First-principles data

Task: estimate the harmonic transition-state theory on r2SCAN+rVV10//rev-vdW-DF2 result for the elementary step RhCl(PF3)2* + Al* → Rh(PF3)2* + AlCl* on Rh(111) (remark: the same calculation in rev-vdW-DF2 missed its lab check on barriers; the slab's lower magnetic state isn't used).
Answer: log10 of the forward rate constant in s⁻¹ (200 °C, per site at unit coverages) 10.5, log10 of the forward rate constant in s⁻¹ (300 °C, per site at unit coverages) 11.0 and log10 of the forward rate constant in s⁻¹ (400 °C, per site at unit coverages) 11.3

Task: estimate the harmonic transition-state theory on r2SCAN+rVV10//rev-vdW-DF2 result for the reaction Ir(MeCp)(cod)* → Ir(cod)* + (MeCp)* on Ir(211) (cod: 1,5-cyclooctadiene) (remark: the same calculation in rev-vdW-DF2 missed its lab check on barriers).
Answer: log10 of the forward rate constant in s⁻¹ (200 °C) 10.5, log10 of the forward rate constant in s⁻¹ (300 °C) 10.9, log10 of the forward rate constant in s⁻¹ (400 °C) 11.2, log10 of the backward rate constant in s⁻¹ (300 °C, per site at unit coverages) -4.6 and log10 of the reaction probability per collision from the gas (300 °C) 0.0

Q: What does harmonic transition-state theory on r2SCAN+rVV10//rev-vdW-DF2 give for breakdown of CHCHCHC* into CHCHC* and CH* on an Ru(0001) surface carrying a preadsorbed O layer of 11.8 atoms per nm² (simulation cell of 1.02 nm² in the surface plane) (remark: the same calculation in rev-vdW-DF2 missed its lab check on clean surfaces' barriers)?
A: The log10 of the forward rate constant in s⁻¹ (200 °C) is 2.8, the log10 of the forward rate constant in s⁻¹ (300 °C) is 4.6 and the log10 of the forward rate constant in s⁻¹ (400 °C) is 5.9.

Q: What does harmonic transition-state theory on RPBE//rev-vdW-DF2 give for the reaction (Cp)* + O* → cyclo[CCHCHCHCH]* + OH* on Mo(110)?
A: The log10 of the forward rate constant in s⁻¹ (200 °C, per site at unit coverages) is -2.1, the log10 of the forward rate constant in s⁻¹ (300 °C, per site at unit coverages) is 0.5, the log10 of the forward rate constant in s⁻¹ (400 °C, per site at unit coverages) is 2.4 and the log10 of the backward rate constant in s⁻¹ (300 °C, per site at unit coverages) is 7.8.

Task: estimate the harmonic transition-state theory on r2SCAN+rVV10//rev-vdW-DF2 result for the reaction Ti(NH2)I2* → Ti(NH2)I* + I* on N/Ti-terminated TiN(100) (remark: the same calculation in rev-vdW-DF2 missed its lab check on barriers).
Answer: log10 of the forward rate constant in s⁻¹ (200 °C) 6.8, log10 of the forward rate constant in s⁻¹ (300 °C) 7.8, log10 of the forward rate constant in s⁻¹ (400 °C) 8.5 and log10 of the backward rate constant in s⁻¹ (300 °C, per site at unit coverages) 12.0

Q: What does harmonic transition-state theory on r2SCAN+rVV10//rev-vdW-DF2 give for the dissociation of adsorbed CH<sub>3</sub>I into adsorbed CH<sub>3</sub> and I on the Ni/Si-terminated NiSi(111) surface (remark: the same calculation in rev-vdW-DF2 missed its lab check on barriers)?
A: The log10 of the forward rate constant in s⁻¹ (200 °C) is 5.7, the log10 of the forward rate constant in s⁻¹ (300 °C) is 6.9, the log10 of the forward rate constant in s⁻¹ (400 °C) is 7.7, the log10 of the backward rate constant in s⁻¹ (300 °C, per site at unit coverages) is -13.9 and the log10 of the reaction probability per collision from the gas (300 °C) is -2.3.

Q: What does harmonic transition-state theory on rev-vdW-DF2 give for CH<sub>3</sub>CH<sub>2</sub>CH<sub>2</sub>* ⟶ CH<sub>3</sub>CHCH<sub>2</sub>* + H* at the Si-terminated (011) facet of IrSi (lattice constants b < a < c) (remark: this method missed its lab check on barriers)?
A: The log10 of the forward rate constant in s⁻¹ (200 °C) is 3.3, the log10 of the forward rate constant in s⁻¹ (300 °C) is 5.0, the log10 of the forward rate constant in s⁻¹ (400 °C) is 6.2 and the log10 of the backward rate constant in s⁻¹ (300 °C, per site at unit coverages) is 8.2.

Task: estimate the harmonic transition-state theory on r2SCAN+rVV10//rev-vdW-DF2 result for surface decomposition of CH<sub>3</sub>NH* to CH<sub>3</sub>N* + H* on the Al termination of θ-CuAl<sub>2</sub>(001) (remark: the same calculation in rev-vdW-DF2 missed its lab check on barriers).
Answer: log10 of the forward rate constant in s⁻¹ (200 °C) 1.2, log10 of the forward rate constant in s⁻¹ (300 °C) 3.4, log10 of the forward rate constant in s⁻¹ (400 °C) 4.9 and log10 of the backward rate constant in s⁻¹ (300 °C, per site at unit coverages) 1.8

Task: estimate the harmonic transition-state theory on RPBE//rev-vdW-DF2 result for the dissociation of adsorbed CH3C(N)(O)N into adsorbed CH3C(O)N and N on Cu(111).
Answer: log10 of the forward rate constant in s⁻¹ (200 °C) 12.7, log10 of the forward rate constant in s⁻¹ (300 °C) 12.7, log10 of the forward rate constant in s⁻¹ (400 °C) 12.8 and log10 of the backward rate constant in s⁻¹ (300 °C, per site at unit coverages) -0.5

Task: estimate the harmonic transition-state theory on RPBE//rev-vdW-DF2 result for the surface reaction SiCl<sub>2</sub>_ads → SiCl_ads + Cl_ads on C54-type TiSi<sub>2</sub>(131) terminated by both Si and Ti atoms (axis convention a < b < c).
Answer: log10 of the forward rate constant in s⁻¹ (200 °C) 12.3, log10 of the forward rate constant in s⁻¹ (300 °C) 12.3, log10 of the forward rate constant in s⁻¹ (400 °C) 12.3, log10 of the backward rate constant in s⁻¹ (300 °C, per site at unit coverages) 8.0 and log10 of the reaction probability per collision from the gas (300 °C) 0.0

Q: What does harmonic transition-state theory on RPBE//rev-vdW-DF2 give for the reaction Ni(dmap)* → Ni(CH3N(CH3)CH2C(CH3)O)* + H* on Ni(111) (dmap: 1-dimethylamino-2-propoxide)?
A: The log10 of the forward rate constant in s⁻¹ (200 °C) is 4.9, the log10 of the forward rate constant in s⁻¹ (300 °C) is 6.4, the log10 of the forward rate constant in s⁻¹ (400 °C) is 7.5 and the log10 of the backward rate constant in s⁻¹ (300 °C, per site at unit coverages) is 4.5.